Calculated properties

Within GGA-PBEsol, the monoclinic TiTa<sub>2</sub>W<sub>3</sub> (100) surface (P2/m) (11.2 Å film) is found to have a DOS within ~0.2 eV of E<sub>F</sub> of 1.172 states/eV per atom.
Within PET-MAD-S 1.6+D3(BJ) (machine-learned potential), a neutral interstitial hydrogen atom (H<sub>i</sub>) in tetragonal niobium phosphide (NbP) (I4<sub>1</sub>md) (36-atom cell, P-rich) is found to have a ΔE<sub>f</sub> of 0.01 eV.
Pd substituting for Pt in Ir7Pt (Cmmm) (1 in 4) was studied in GGA-PBEsol, where its ΔE<sub>sub</sub> equals 0.13 eV.
A tellurium-for-iodine substitution (TeI) in orthorhombic antimony selenoiodide (SbSeI) (Pnma) (1 in 8) was studied in PBE+D3(BJ), where its cell spin magnetic moment equals 0.998 Bohr magnetons and its maximum local spin moment equals 0.311 Bohr magnetons.
Within r²SCAN, the orthorhombic HInO<sub>2</sub> (110) surface (Pmn2<sub>1</sub>) (13.6 Å film) is found to have a surface energy σ of 1.08 J m⁻².
A phosphorus-for-oxygen substitution (PO) in rutile-type silica (1 in 16) was studied in SevenNet-l3i5 (machine-learned potential), where its ΔE<sub>sub</sub> equals 9.11 eV.
Within r²SCAN, the rhombohedral GaAlNAs (11-20) surface (R3m) (3.6 Å film) is found to have a nearest-neighbor distance averaged over all atoms of 1.964 Å, a film thickness measured between the outermost atomic centers of 2.817 Å and a minimum atomic pair distance r<sub>min</sub> of 1.806 Å.
Within PET-OMat-S (machine-learned potential), trigonal TiW<sub>3</sub>Al<sub>2</sub>C<sub>2</sub> (P3m1) is found to have a polycrystalline shear modulus in the Voigt-Reuss-Hill approximation of 100.8 GPa, an E<sub>VRH</sub> of 255.9 GPa, an elastic tensor component C<sub>11</sub> of 299.3 GPa, an elastic tensor component C<sub>12</sub> of 91.91 GPa, an elastic tensor component C<sub>13</sub> of 145.0 GPa and an elastic tensor component C<sub>33</sub> of 304.8 GPa.
Within PET-OMat-S (machine-learned potential), the wurtzite cadmium selenide (10-10) surface (P6<sub>3</sub>mc) (14.9 Å film) is found to have a surface energy σ of 0.24 J m⁻².
the trigonal CdZnTe<sub>2</sub> (11-20) surface (P3m1) (8.8 Å film) was studied in LDA, where its EA equals 3.56 eV.
trigonal CdHgZn<sub>2</sub>S<sub>4</sub> (P3m1) was studied in HSE06@PBE, where its computed band gap equals 1.56 eV.
Within SevenNet-0 (machine-learned potential), tetragonal Ca<sub>2</sub>CrWO<sub>8</sub> (I-4m2) is found to have an atomic volume of 15.1 Å^3/atom.
Cl substituting for O (site 1 of 2) in GaAl3O6 (R3) (1 in 24) was studied in rSCAN (remark: doubtful: it includes the strain energy of another functional's geometry), where its ΔE<sub>sub</sub> equals 8.17 eV.
Within GGA-PBE, the orthorhombic Co<sub>2</sub>PtPd (110) surface (Pmmm) (6.5 Å film) is found to have a DOS within ~0.2 eV of E<sub>F</sub> of 1.157 states/eV per atom, a spin polarization ratio near the Fermi energy of -73.88 % and a maximum local spin moment of 2.014 Bohr magnetons.
Within GGA-PBEsol, Sn substituting for Sb in B2AsSb (R3m) (1 in 7) (remark: doubtful: it includes the strain energy of another functional's geometry) is found to have a ΔE<sub>sub</sub> of 0.68 eV.
An aluminum-for-germanium substitution (AlGe) in hexagonal dinickel germanide (Ni<sub>2</sub>Ge) (P6<sub>3</sub>/mmc) (1 in 12) was studied in GGA-PBEsol, where its DOS within ~0.4 eV of E<sub>F</sub> equals 0.560 states/eV per atom.